| Formula | Space group | System | Theory | Result | lab value |
|---|---|---|---|---|---|
| ferroelectric LN | - | - | a fit to the RPA's screening (on r2SCAN's bands) | screening wave vector 1.40 Å⁻¹ | - |
| PbSe | Cmcm | - | hybrid DFT (HSE06) | calculated direct band gap 1.29 eV | PbSe (rocksalt, Fm-3m): smallest direct gap 0.29 eV (300 K) |
| Al11 Mn4 | P-1 | - | Meep, on r2SCAN | polarization extinction ratio (PER) of the wire grid at 365 nm 43.4 dB; TM transmittance of the wire-grid polarizer at 365 nm 62 % | - |
| Sn2 Te3 | Pnma | (103) face | DFT (r2SCAN) | WF 5.00 eV | - |